First-principles data

formula	case	theory	remark	activation energy from the adsorbed reactant [eV]	ΔETS relative to the clean surface (gas-phase reference for both) [eV]
chd* → cyclo[CH2CHCHCHCHCH]* + H* on Mo(110) with 5.3 Br nm⁻² preadsorbed	1.12 nm² cell, chd: 1,3-cyclohexadiene	rev-vdW-DF2	this method missed its lab check on clean surfaces' barriers; the layer rearranges into a higher form than its reference, and a lower one may exist	0.23	1.25